compound	symmetry	system	experiment	theory	remark	result
orthorhombic Mg3SeTe2	No. 44	-	-	r2SCAN meta-GGA	-	volume 31.0 Å³ per atom
orthorhombic Rb2FCl	No. 28	uniaxial strain ∥ [100]: -1.5%, transverse dimensions constant	-	DFT (PBE)	-	mean distance to the nearest neighbour 2.847 Å; shortest distance from Cl to its first shell of neighbours 3.121 Å; longest distance from Cl to its first shell of neighbours 3.302 Å
orthorhombic Au2LiKS2	No. 38	(001) plane strained biaxially by -0.8%	-	DFT (PBE)	-	lowest optical phonon at the zone centre (negative if imaginary) -170.2 cm⁻¹
trigonal NbHfCN	No. 156	-	-	PET-OMAD-S (machine-learned potential)	-	lowest optical phonon at the zone centre (negative if imaginary) 133.3 cm⁻¹
BAlAsSb	Pmm2	-	-	DFT (PBEsol)	without LO-TO splitting	top optical phonon 555 cm⁻¹
tetragonal Al2NiCo	No. 123	(001) plane strained biaxially by +1%	-	DFT (PBEsol)	-	lattice constant a 2.855 Å; lattice constant c 5.678 Å; density 6.155 g/cm³; mean distance to the nearest neighbour 2.463 Å; shortest distance from Ni to its first shell of neighbours 2.479 Å; longest distance from Ni to its first shell of neighbours 2.479 Å
orthorhombic Ti2WHfO8	No. 35	-	-	r²SCAN+rVV10	doubtful: it includes the strain energy of another functional's geometry	energy of formation -3.15 eV per atom
monoclinic Nb5HfN6	No. 12	ε_[100] = -1.2%, uniaxial	-	r2SCAN meta-GGA	-	calculated band gap 0.00 eV
trigonal Ga2AsSb	No. 156	-	-	r2SCAN meta-GGA	-	bulk modulus 59 GPa
monoclinic Al2GaPAs2	No. 8	(001) plane strained biaxially by -1.5%	-	HSE06 hybrid DFT	-	calculated smallest direct gap 2.238 eV
monoclinic AgS	No. 15	(001) plane strained biaxially by -1.6%	-	DFT (PBEsol)	-	longest distance from S to its first shell of neighbours 2.510 Å; strain normal to the (001) plane 1.946 %
hexagonal ZnTe	No. 181	-	ZnTe (zincblende, F-43m): bulk modulus 51 GPa	PET-MAD-S 1.6 (machine-learned potential)	-	bulk modulus 54 GPa